Simulation summary

CuNi4Zr [F-43m], neutral nickel-site vacancy, 24-atom cell, from the pure elements by HSE06 (remark: doubtful: it includes the strain energy of another functional's geometry) => formation energy 1.54 eV